* Ta6NbW2 (space group C2/m): r2SCAN volume 17.5 Å³ per atom